Simulation summary

[r2SCAN] melt-quenched amorphous InGaZnO4 (quench rate 3 K/ps), O atom (bonded to 2 In, 1 Ga and 1 Zn; 3.07 Å from the defect) at an O vacancy holding one H (charge -1; as H on metal; the missing O was bonded to 2 In, 1 Ga and 1 Zn; nearest metals In at 1.3 Å, In at 2.1 Å, Ga at 2.3 Å, Zn at 2.7 Å and Ga at 3.4 Å) (remark: not checked against measurements; a learned potential made the glass; metals trap two of the electrons, and in HSE06 such forms are almost never as stable as charge +1; without the cell's charged background, about 0.2 eV higher per unit of positive charge; with the core hole its sign may differ): initial-state contribution to the O 1s binding energy shift from the average over O atoms in the defect-free film = -0.15 eV, O 1s binding energy shift in the initial-state approximation, relative to the same atom without the defect = -0.12 eV
[r2SCAN-D4/SMD//B3LYP-D4] the aqueous cleavage of the Ge-Ge bond of GeH(GeH3)(OH)-GeH3 (a cluster model of germanium) by HF2⁻, 3 further explicit waters, etchant at 1 mol/L, an alternative to the lowest path found, associative path (remark: this method missed its lab check; rough, as a constrained structure stands in for a saddle; ωB97M-V's barriers for Ge and SiGe are far above those from measured etch rates): Gibbs free energy of activation ΔG‡ at 25 °C for the greatest climb from the reactants or any previously reached minimum = 118.4 kJ/mol
[r2SCAN-D4//ωB97X-D3(BJ)] gas-phase dissociative electron attachment e⁻ + NiPr2 → NiPr⁻ + iPr, parent molecule: diisopropylaminyl radical (remark: not checked against measurements): Eth (thermochemical, 0 K) = 2.51 eV
[TASK on r2SCAN geometries] Ge (Fd-3m), intrinsic stacking fault on (111), under 2% tensile biaxial strain in the plane, repeated every 46 Å (remark: not checked against measurements): theoretical bandgap of the fault-free crystal = 0.283 eV
[PBEsol (partly with r2SCAN force constants) + T-matrix and Boltzmann transport] AlN, Sb-on-Al substitution, neutral charge state, defect density 1×10²⁰ cm⁻³ (remark: the same calculation in r2SCAN missed its lab check): average phonon-defect scattering rate at 2 THz due to the mass difference only = 2.4 ns⁻¹, average phonon-defect scattering rate at 3 THz due to the mass difference only = 25 ns⁻¹, average phonon-defect scattering rate at 4 THz due to the mass difference only = 240 ns⁻¹, average phonon-defect scattering rate at 6 THz due to the mass difference only = 100 ns⁻¹, average phonon-defect scattering rate at 8 THz due to the mass difference only = 65 ns⁻¹, average phonon-defect scattering rate at 12 THz due to the mass difference only = 65 ns⁻¹
[r2SCAN-D4//ωB97X-D3(BJ)] reaction SOF4(g) + e⁻ → SF4⁺(g) + O(g) + 2e⁻ (remark: not checked against measurements): Eth (thermochemical, 0 K) = 15.24 eV
[ωB97M-V//r2SCAN+rVV10] amorphous Si3N4 with 4.3 NH2 and 4.3 NH per nm², reaction N-H* + Ru(tmm)(CO)3 → N-Ru(CO)3(tmm·H)* (Ru(tmm)(CO)3 = tricarbonyl(trimethylenemethane)ruthenium) at a full inhibitor layer of trichloro(propyl)silane (bound by Si(nPr)Cl3 + H* → SiC3H7Cl2* + HCl; 2.6 per nm²), less one molecule per cell,, 1.16 nm² cell (remark: not checked against measurements; from a constrained structure, not a true saddle; its edge-sharing tetrahedra may be unusually reactive; one patch of a glass that a learned potential made; the slab has a lower form; the true top may be higher): saddle-point energy relative to the isolated reactants = 0.99 eV, reaction barrier from the adsorbed state = 1.57 eV, change in transition-state energy due to the inhibitor (inhibited − uninhibited, most favorable site on each) = 0.44 eV
[HSE06+rVV10 on r2SCAN+rVV10 geometries] single Fe atom on freestanding pristine monolayer 1H-MoSe2, adsorption site, 81-atom periodic sheet: energy of the highest occupied state referenced to the atom-side vacuum level = -4.55 eV, LUMO energy relative to the vacuum level on the atom's side = -3.70 eV
[HSE06-D3(BJ)//r2SCAN+rVV10] ZnF2 (110) surface, reaction Zn* + F* + H(Me2amd)(g) → Zn(Me2amd)* + HF(g) (Me2amd = N,N'-dimethylacetamidinate) at a top Zn atom (originally bonded to 5 F), 1.65 nm² surface cell (remark: not checked against measurements): reaction energy of ligand uptake = -0.20 eV
[optB88-vdW//r2SCAN+rVV10] clean TiN(100), MoCl5 adsorbed on a full inhibitor layer of 3-hexyne (bound by hexyne → C6H9* + ½ H2; 2.8 per nm²), 1.78 nm² supercell (remark: not checked against measurements): adsorption energy of the intact molecule, negative when bound = -2.30 eV
[r2SCAN+rVV10] polar o-phase (Pca21) Hf0.5Zr0.5O2 (001) film with 12 layers of metal ions and vacuum on both sides, c-axis polarization, alternating hafnium and zirconium planes, uptake of 1 OH⁻ per 26 Å² on the positive face and as many H⁺ on the negative face (remark: not checked against measurements): mean cation–anion bond length in cation layer 7 (numbered from the positively polarized face) = 2.140 Å, mean cation–anion bond length in cation layer 8 (numbered from the positively polarized face) = 2.140 Å, mean cation–anion bond length in cation layer 9 (numbered from the positively polarized face) = 2.140 Å, mean cation–anion bond length in cation layer 10 (numbered from the positively polarized face) = 2.140 Å, mean cation–anion bond length in cation layer 11 (numbered from the positively polarized face) = 2.140 Å, mean cation–anion bond length in cation layer 12 (numbered from the positively polarized face) = 2.100 Å
[PBE0-D3(BJ)//ωB97X-D3(BJ)] gaseous Li(O2CH), name: (formato)lithium (remark: not checked against measurements): vertical ionisation energy (VIE) = 10.41 eV, ionization energy (adiabatic, cation rearranged) = 9.21 eV
[r2SCAN+rVV10] lanthanum- and fluorine-doped TiO2 anatase (2 La in place of titanium and 2 F in place of oxygen in 8 formula units), energetically most favorable arrangement found, stress-free cell (P-1) (remark: not checked against measurements; the anatase cell is partly reconstructed): relative contribution of O orbitals to the VB edge = 0.92, relative contribution of F orbitals to the VB edge = 0.05, Ti weight at the conduction band minimum (CBM) = 0.98
[r2SCAN+rVV10//rev-vdW-DF2] Mo(110) with adsorbed MoO(CH2CHCH2) (remark: the same calculation in rev-vdW-DF2 missed its lab check): reaction energy to form it from solid molybdenum and gaseous CH4, H2O and H2 = 0.51 eV
[HSE06-D3(BJ) on r2SCAN+rVV10 geometries] one H atom on free-standing graphene with a six-atom hole (one ring) (remark: barely checked against measurements): binding energy Eb at the lowest-energy site (with respect to the isolated atom, positive for binding) = 5.03 eV, energy relative to ½ H2 (at its deepest site) = -2.77 eV, energy relative to an adatom on the pristine sheet (at its deepest site) = -4.26 eV
[PBEsol ΔSCF on r2SCAN+rVV10 geometries] pristine (010) facet of Pnma NiSi (smallest lattice constant b), C atom (in C4F5; bonded to 2 C, and to Ni of the surface) of reacted hexafluorobutadiene (split into C4F5 (on Ni and Si) and F (on Si)), surface coverage 0.89 nm⁻² (remark: not checked against measurements; the thin slab distorts; the surface is metastable, as it has a lower form; other products may be lower): core-level C 1s binding-energy shift (relative to C bonded to 2 C and F in gaseous C4F6, after adding the adsorbate-free surface's work function) = -6.02 eV
[r2SCAN+rVV10] amorphous SiO2 with 4.1 OH/nm², reaction O-H* + MoO2Cl2 → O-MoO2Cl* + HCl at a full inhibitor layer of bis(dimethylamino)dimethylsilane (bound by SiMe2(NMe2)2 + H* → SiC4H12N* + C2H7N; 2.1 per nm²), 1.45 nm² supercell (remark: one patch of a glass that a learned potential made; the slab has a lower form): atoms-in-molecules (AIM) charge of the reacting O atom at the transition state = -1.42 e, atoms-in-molecules (AIM) charge of the reacting H atom at the transition state = 0.49 e, atoms-in-molecules (AIM) charge of the reacting Mo atom at the transition state = 2.57 e, atoms-in-molecules (AIM) charge of the reacting Cl atom at the transition state = -0.55 e
[rev-vdW-DF2] reaction Ru(tmm)(CO)3* + O* → Ru(tmm)(CO)2* + CO2* on Ru(0001) precovered with 10.1 O per nm², 1.59 nm² cell, tmm: trimethylenemethane (remark: this method missed its lab check on clean surfaces' barriers; the barrier may be far too high, as the path may not begin at the reactant's lowest pose; the barrier may be too low, as DFT didn't follow the whole path; DFT didn't follow the whole path): activation energy relative to the separately adsorbed reactants = 1.77 eV
[CCSD(T)//ωB97X-D3(BJ)] gaseous HfH, name: hafnium monohydride (remark: not checked against measurements): vertical first electron affinity = 0.30 eV, EA_ad = 0.31 eV, anion vertical electron detachment energy (VEDE) = 0.40 eV
[r2SCAN+rVV10] initially clean (100) surface of NiO after 5.8 O per nm² have each been replaced by 2 Cl, removal of one surface atom as NiCl2(g), 1.38 nm² surface cell (remark: not checked against measurements; a rebuilt layer, which a real surface needn't reach; an upper bound): energy of removal at the most favourable site found, using surface ligands where any are needed = 2.51 eV
[ωB97M-V//ωB97X-D3(BJ)] gaseous NiHF, name: fluorohydridonickel: multiplicity of the electronic ground state = 3
[ωB97M-V//ωB97X-D3(BJ)] gas-phase dissociative electron attachment e⁻ + 2-C5F8 → CF3CF2CCCF2⁻ + F, parent molecule: octafluoro-2-pentyne (remark: not checked against measurements): Eth (thermochemical, 0 K) = 2.52 eV
[DD-r2SCAN] Si, complex formed by substitutional C and the H interstitial, net spin moment: 0 μB for charge +1, 1 μB for charge 0 (remark: such barriers missed their lab check, and real ones can be far lower): classical hole trapping barrier from configuration-coordinate potential energy curves, defect charge 0 before capture = 0.00 eV, Eb (Marcus), hole capture, q = 0 = 0.01 eV
[harmonic transition-state theory on r2SCAN+rVV10//rev-vdW-DF2] elementary step SiH3SiH2SiH2* + * → SiH2SiH2* + SiH3* on Si-terminated TaSi2(10-12) (remark: the same calculation in rev-vdW-DF2 missed its lab check on barriers): log₁₀ of the forward rate constant kf (s⁻¹) at 200 °C = 9.9, log₁₀ of the forward rate constant kf (s⁻¹) at 300 °C = 10.4, log₁₀ of the forward rate constant kf (s⁻¹) at 400 °C = 10.8